DFT results

amorphous indium gallium zinc oxide with an atomic ratio of In:Ga:Zn = 3:1:1, O atom (bonded to 2 In and 1 Zn; 3.29 Å from the defect) at an O vacancy holding one H (charge +1; as H on metal; the missing O was bonded to 1 In and 3 Zn; nearest metals Zn at 2.0 Å, Zn at 2.1 Å, Zn at 2.4 Å, In at 2.5 Å and In at 3.0 Å)
functional: HSE06 on r2SCAN geometries
remark: such values missed their lab check; a learned potential made the glass
¹⁷O quadrupolar coupling constant C_Q: 3.48 MHz

amorphous In-Ga oxide (In:Ga = 2:1), O atom (bonded to 4 In; 2.70 Å from the defect) at interstitial H (charge -1; as a hydroxyl; nearest metals In at 2.5 Å, Ga at 2.5 Å, In at 2.6 Å, In at 2.6 Å and In at 2.9 Å)
functional: DFT (r2SCAN)
remark: such values missed their lab check; a learned potential made the glass; it may ionize in a larger cell; metals trap two of the electrons, and in HSE06 such forms are almost never as stable as charge +1; includes a lasting rearrangement of the glass
¹⁷O quadrupolar coupling constant C_Q: -2.32 MHz
EFG asymmetry parameter η: 0.09

amorphous InGaZnO4 of low density (4.75 g/cm³), O atom (bonded to 1 In, 1 Ga and 1 Zn at 1.82 to 2.10 Å) (the lower in coupling of 2 such), defect-free, quenched sample 8
functional: DFT (r2SCAN)
remark: such values missed their lab check; a learned potential made the glass
¹⁷O quadrupolar coupling constant C_Q: 5.43 MHz
EFG asymmetry parameter η: 0.20

amorphous In-Ga-Zn oxide (In:Ga:Zn = 1:1:4), O atom (bonded to 2 In, 1 Ga and 1 Zn at 1.89 to 2.28 Å), defect-free, quenched sample 3
functional: HSE06 on r2SCAN geometries
remark: such values missed their lab check; a learned potential made the glass; the sign means little, as η is near 1
¹⁷O quadrupolar coupling constant C_Q: -2.24 MHz